Simulation summary

[r2SCAN+rVV10] 3R-moly disulfide (R3m), As substituting for S (AsS), Wyckoff 3a site, 3-fold coordinated by Mo, mean neighbour distance 2.40 Å: Bader charge on As for defect charge state q = -1 = -0.29 e
[ωB97M-V//ωB97X-D3(BJ)] gas-phase dissociative electron attachment e⁻ + GaMe2(dmae) → GaMe2 + dmae⁻, dmae: 2-dimethylaminoethoxo (remark: not checked against measurements): thermochemical onset at 0 K = 2.98 eV
[ωB97M-V without VV10//ωB97X-D3(BJ)] gaseous WMe, name: methyltungsten (remark: not checked against measurements): mean static electronic polarizability ⟨α⟩ = 11.3 Å^3
[rev-vdW-DF2//r2SCAN+rVV10] low-cristobalite SiO₂(101) with 4.9 single silanol groups per square nanometre, reaction In-O-H* + Hf(NMe2)4 → In-O-Hf(NMe2)3* + HNMe2 (next cycle's ligand exchange; following O-H* + InMe3 → O-InMe2* + CH4 and then O-InMe2* + H2O → O-InMe(OH)* + CH4 and then O-InMe(OH)* + H2O → O-In(OH)2* + CH4; the grafted In is bonded to one O and one OH of the surface), 1.63 nm² supercell (remark: not checked against measurements): ΔE_ads before reaction (negative if bound) = -1.98 eV, overall reaction energy, from separated reactants to separated products = -1.26 eV, energy of the separated products relative to the separated reactants, at the best site found = -1.54 eV, reaction energy to the adsorbed product state, referenced to the separated reactants, before desorption = -2.59 eV, desorption energy of the gaseous product = 1.34 eV
[a mean-field microkinetic model on RPBE//rev-vdW-DF2 (worse than guessing on published processes)] thermal ALD of Ir on Ir(211) using CpIr(COD) and NH₃, doses: 10 Pa for 2 s then 100 Pa for 10 s, with 5 s purges, cod: 1,5-cyclooctadiene (remark: this model missed its lab check; every site acts as a step edge in the model; the model has no sink for the precursor's carbon, so any that stays limits growth; no growth of Ir; that may be false, as this functional puts deposition too far uphill): net number of Ir atoms deposited per unit area per cycle at 200 °C = 0.00 atoms/nm², net number of Ir atoms deposited per unit area per cycle at 300 °C = 0.037 atoms/nm², net number of Ir atoms deposited per unit area per cycle at 400 °C = 0.066 atoms/nm²
[r2SCAN] Fd-3m diamond containing 2.8×10²¹ cm⁻³ of substitutional B (1.56% of all C sites), neutral dopants arranged periodically, fixed undoped r2SCAN cell, without spin-orbit interaction (remark: not checked against measurements): band velocity at the Fermi surface normalized to the undoped band's (corrected for the dopant array's band folding) = 0.98, spectral weight of the band crossing EF after unfolding = 90 %, relative B weight in the band's Fermi-surface states = 5.3 %, replaced-atom character of the undoped band at the Fermi surface = 1.6 %
[DD-r2SCAN] β-trisilicon tetranitride, Ti at an interstitial site (Tiᵢ), spin state with total moment 2 μB for defect charge +2 and 3 μB for defect charge +1 (remark: such values missed their lab check): free-to-bound emission linewidth at 0 K (electron capture in charge state +2) = 0.53 eV, PL band width W(0 K) for hole capture by the +1 state = 0.55 eV
[r2SCAN-D4/SMD//B3LYP-D4 with no outer waters and a literature proton hydration energy] HSO₄⁻ = SO₄²⁻ + H⁺ in water, ligand, in any protonation state: sulfate (remark: the same calculation in ωB97M-V/SMD missed its lab check; the method's mean absolute error on like measurements is 3.4 log units): pKa (25 °C) = 8.5
[ωB97M-V//ωB97X-D3(BJ)] gas-phase dissociative electron attachment e⁻ + 4-ClC6H4NH2 → C6H6N⁻ (SMILES Nc1cc[c]cc1) + Cl, parent molecule: 4-chloroaniline (remark: not checked against measurements): thermochemical onset at 0 K = 3.22 eV
[rev-vdW-DF2//r2SCAN+rVV10] 4H-SiC(0001) with a monolayer of H (one on each outermost Si atom), etch step (*C)3SiH + CH3(g) → (*C)3Si• + CH4(g) (CH3• taking H), cell area 0.98 nm² (remark: not checked against measurements; on the hexagonally stacked one of this polytype's two terraces): energy of adsorption before reaction (negative = favourable) = -0.11 eV, energy of the separated products relative to the separated reactants = -0.86 eV, E(adsorbed products) − E(separated reactants) = -0.97 eV, desorption energy of the gas-phase product = 0.11 eV
[transition-state theory on ωB97M-V//PBE0-D3(BJ)] the gas-phase reaction AlMe2(NHiPr) → AlMe2(NH2) + propene (remark: not checked against measurements): log10 of the first-order rate coefficient at the high-pressure limit, in s⁻¹, at 200 °C = -20.4, log10 of the first-order rate coefficient at the high-pressure limit, in s⁻¹, at 300 °C = -14.5, log10 of the first-order rate coefficient at the high-pressure limit, in s⁻¹, at 400 °C = -10.3
[PBE0-D3(BJ)//ωB97X-D3(BJ)] the gas-phase dissociative ionization e⁻ + GeF3Cl → GeF2Cl + F⁺ + 2 e⁻ (remark: not checked against measurements): thermochemical onset at 0 K = 22.47 eV
[PBEsol] Ta (elemental tantalum) (Im3̄m), under uniaxial strain perpendicular to (100), in-plane lattice parameters fixed (remark: past the first instability in r2SCAN): Cauchy stress at 39% tensile strain = 34.4 GPa, Cauchy stress at 42% tensile strain = 34.9 GPa, Cauchy stress at 45% tensile strain = 35.4 GPa, Cauchy stress at 48% tensile strain = 35.7 GPa, Cauchy stress at 51% tensile strain = 35.7 GPa, Cauchy stress at 54% tensile strain = 35.7 GPa
[PBEsol on rescaled r2SCAN geometries] NiSi (nickel monosilicide) (Pnma), free-standing 1.17 nm thick (010) film, slab of 7 atomic layers, ordered H adlayer (3.5 atoms/nm²) on the top surface (remark: this method missed its lab check on elements' work functions): average work function of the top and bottom surfaces = 4.79 eV
[PBEsol on r2SCAN+rVV10 geometries] Sc_Ga + V_N complex at the (101̄0)-plane 180° domain wall in wurtzite GaN, IDB* zigzag wall, q = +1, defect sites (0.333, 0.667, 0) and (0.333, 0.667, -0.5) in the paraelectric reference cell, 99 Å² of wall per defect, wall kept planar as it moves (remark: not checked against measurements; uncorrected for its images' field, which can attract the wall): activation energy for the domain wall to step through the defect (easier direction) = 2.901 eV, energy barrier for the domain wall to step through the defect in the harder direction = 3.250 eV, largest overall uphill energy for the domain wall to get past the defect, easier of the two directions = 3.700 eV, maximum cumulative energy rise as the domain wall passes the defect, harder direction = 3.733 eV
[PBE0-D3(BJ)//ωB97X-D3(BJ)] gas-phase dissociative electron attachment e⁻ + Mo(NtBu)Cl → MoCl + NtBu⁻ (remark: not checked against measurements): thermochemical onset at 0 K = 4.28 eV